Simulation summary

| crystal | symmetry | functional | result |
|---|---|---|---|
| aurivilliusite (Hg2OI) | - | r2SCAN+rVV10 shifted to the HSE06 gap | n(589 nm, E ⊥ ab) 2.71; b-axis refractive index at 589 nm 2.98; index of refraction along a at a wavelength of 589 nm 3.37 |
| AgAu6Zn2 | P-62m | r2SCAN | density of states at the Fermi level with spin-orbit coupling 0.26 per eV per atom |
| Cs3Ca2H7 | I4/mmm | HSE06 | computed band gap 4.1 eV |
| In6WO12 | R-3 | r2SCAN shifted to the HSE06 gap | ordinary refractive index at 589 nm 2.21; index of refraction for c-polarized light (589 nm) 2.15 |
| praseodymium orthotantalate | P2_1/c | r2SCAN shifted to the HSE06 gap | refractive index n (λ → ∞) 2.09; high-frequency dielectric constant 4.35; n at 589 nm 2.13; long-wavelength Δn 0.038; refractive-index anisotropy at 589 nm 0.039; Abbe value 34 |
| LaPdPtGa2 | P4/nmm | r2SCAN | theoretical density 9.84 g/cc |
| Ba5Ga5Sn | P-6m2 | r2SCAN | ε_1 at 633 nm 4.7; imaginary relative permittivity (2nk) at 633 nm 21 |
| La2MgCoTe | P4/mmm | r2SCAN+rVV10 | zz component of the Te electric-field-gradient tensor in its principal axis system 5.95 ×10²¹ V/m²; EFG asymmetry parameter η at the Te site 0.00 |
| RhPt2Ge3 | R-3c | r2SCAN | interband ε_2 at 0.5 eV 24; interband ε_2 at 0.75 eV 14; interband ε_2 at 1 eV 12; interband ε_2 at 1.25 eV 16; interband ε_2 at 1.5 eV 24; interband ε_2 at 2 eV 13 |
| CoGeS | P2_1/c | r2SCAN | conduction-band effective mass 2.30 m₀ |
| Sc2AgAu3 | P4mm | r2SCAN | mean Bader basin volume V_Bader of Sc 10.5 Å³; mean Bader basin volume V_Bader of Ag 20.0 Å³; mean Bader basin volume V_Bader of Au 23.1 Å³ |
| Y3GaN2 | P6_3/mmc | r2SCAN | 2p orbital population per N atom (occupied states) 4.1; occupied N 2p band center relative to the Fermi level -3.37 eV |
| Ni(AsF6)2 | P-1 | r2SCAN+U+rVV10 | hole effective mass at 13° from the a axis 23 m₀; m*_h (14° off [1−10]) 26 m₀ |
| rock-salt silver(I) fluoride | Fm-3m | r2SCAN | ε_1 at 633 nm 4.9; imaginary relative permittivity (2nk) at 633 nm 1.7 |
| LiScGa2Cl6 | P2_1/c | r2SCAN | average volume per atom 24 Å3/atom |
| KSrGeCl5 | C2/c | r2SCAN+rVV10 | magnitude of the Sr quadrupole coupling constant 46.0 MHz; frequency of the uppermost Sr NQR line 7.25 MHz; zz component of the Ge electric-field-gradient tensor in its principal axis system -7.20 ×10²¹ V/m²; EFG asymmetry parameter η at the Ge site 0.30; magnitude of the Ge quadrupole coupling constant 34.1 MHz; frequency of the uppermost Ge NQR line 5.65 MHz |
| LaAg2Ga2 | P4/nmm | r2SCAN | PDOS(E_F) of lanthanum 5d orbitals per eV per atom of La 1.13; PDOS(E_F) of lanthanum 4f orbitals per eV per atom of La 0.10; PDOS(E_F) of silver 4d orbitals per eV per atom of Ag 0.099; PDOS(E_F) of gallium 4s orbitals per eV per atom of Ga 0.045; PDOS(E_F) of gallium 4p orbitals per eV per atom of Ga 0.66 |
| La4RuIr | Cmmm | r2SCAN | avg. Bader charge (La) 1.07 e; avg. Bader charge (Ru) -2.07 e; avg. Bader charge (Ir) -2.22 e |
| SrPt | Cmcm | r2SCAN | closest Pt–Pt contact distance 2.74 Å; shortest Sr–Pt bond length 3.17 Å |
| Li3RhH4 | Cmcm | r2SCAN | modulus of rigidity 26.3 GPa; Young's modulus 65.1 GPa; Poisson ratio 0.24; theoretical density 2.90 g/cc; hydrostatic bulk modulus 41.6 GPa; A_U 0.41 |
| Mg2Rh3Al | Cmmm | r2SCAN | 4d orbital population per Rh atom (occupied states) 8.7; occupied Rh 4d band center relative to the Fermi level -2.07 eV; 3p orbital population per Al atom (occupied states) 2.2; occupied Al 3p band center relative to the Fermi level -3.41 eV |
| Ba2GeSe5 | P2_1/c | r2SCAN+rVV10 shifted to the HSE06 gap | computed E_onset − E_g 0.21 eV; photon energy at which the direct absorption coefficient reaches 10 μm⁻¹ 2.48 eV; linear absorption coefficient (direct transitions, 589 nm) 0.00 per μm; η_max of an ideal 0.5 μm thick solar cell (direct transitions only) 15.8 % |
| LaPt2Si2 | P2_1/c | r2SCAN | density of states at the Fermi level with spin-orbit coupling 0.37 per eV per atom; cohesive energy including spin-orbit coupling 5.87 eV/atom |
| Mn7Sn(PO4)12 | P1 | r2SCAN+U | 3d orbital population per Mn atom (occupied states) 4.7; occupied Mn 3d band center relative to the Fermi level -4.27 eV; 5s orbital population per Sn atom (occupied states) 0.6; occupied Sn 5s band center relative to the Fermi level -8.47 eV; 5p orbital population per Sn atom (occupied states) 0.9; occupied Sn 5p band center relative to the Fermi level -5.83 eV |